{"compound": "Rh3Te8", "space_group": "#148", "method": "HSE06", "density of states within about 0.4 eV of the Fermi energy [states/eV per atom]": 0.264}
{"compound": "La3Ru2", "space_group": "R-3c", "system": "neutral Ar interstitial, 30-atom cell", "method": "PBEsol", "density of states within about 0.4 eV of the Fermi energy [states/eV per atom]": 0.649}
{"compound": "Cu3Ge", "space_group": "P63/mmc", "method": "AM05", "density of states within about 0.4 eV of the Fermi energy [states/eV per atom]": 0.266}
{"compound": "SrSi6", "space_group": "Cmcm", "system": "Al substituting for Si (site 2 of 3), 1 in 36", "method": "LDA", "density of states within about 0.4 eV of the Fermi energy [states/eV per atom]": 0.296}
{"compound": "IrSi2TiY2", "space_group": "#115", "method": "r2SCAN", "density of states within about 0.4 eV of the Fermi energy [states/eV per atom]": 0.557, "spin polarization near the Fermi level [%]": 13.29, "maximum local spin moment [μB]": 0.365}
{"compound": "BCaPdPt3", "space_group": "#191", "method": "MS0", "density of states within about 0.4 eV of the Fermi energy [states/eV per atom]": 0.447}
{"compound": "PPd6Sb2", "space_group": "#157", "method": "PBEsol", "density of states within about 0.4 eV of the Fermi energy [states/eV per atom]": 0.544}
{"compound": "CGe5PbSi4Sn", "space_group": "#146", "method": "r2SCAN", "density of states within about 0.4 eV of the Fermi energy [states/eV per atom]": 0.148}
{"compound": "HfInScZn", "space_group": "#99", "system": "Ga_Zn defect, 1/8 substitution", "method": "r2SCAN", "density of states within about 0.4 eV of the Fermi energy [states/eV per atom]": 0.705}
{"compound": "UPd2Al3", "space_group": "P6/mmm", "system": "neutral Pd-on-U antisite, 36-atom cell", "method": "BEEF-vdW", "remark": "not the ground state", "density of states within about 0.4 eV of the Fermi energy [states/eV per atom]": 0.905, "spin polarization near the Fermi level [%]": 48.98, "cell spin magnetic moment [μB]": 12.37, "maximum local spin moment [μB]": 2.371}
{"compound": "Ca2Cu4GaSi3", "space_group": "#115", "system": "neutral V_Cu defect (site 3 of 3), 30-atom simulation cell", "method": "mBEEF", "density of states within about 0.4 eV of the Fermi energy [states/eV per atom]": 0.377}
{"compound": "NbRh2Zn", "space_group": "I4/mmm", "system": "neutral Rh-on-Nb antisite, 32-atom cell", "method": "r2SCAN", "density of states within about 0.4 eV of the Fermi energy [states/eV per atom]": 0.412}
{"compound": "CaSn2Zn2", "space_group": "#129", "system": "neutral Sn_Ca defect, 30-atom simulation cell", "method": "HSE06", "density of states within about 0.4 eV of the Fermi energy [states/eV per atom]": 0.213}
{"compound": "Hf2NbC3", "space_group": "P-3m1", "method": "LDA (VWN)", "density of states within about 0.4 eV of the Fermi energy [states/eV per atom]": 0.259}
{"compound": "Nb3S6Sn", "space_group": "#182", "system": "substitutional vanadium on the Nb site (site 2 of 2), 1/12 substitution", "method": "SG4", "density of states within about 0.4 eV of the Fermi energy [states/eV per atom]": 0.346}
{"compound": "SnTa3V4", "space_group": "#123", "system": "neutral vanadium-on-Ta antisite defect (site 1 of 3), 32-atom simulation cell", "method": "r2SCAN", "density of states within about 0.4 eV of the Fermi energy [states/eV per atom]": 1.093}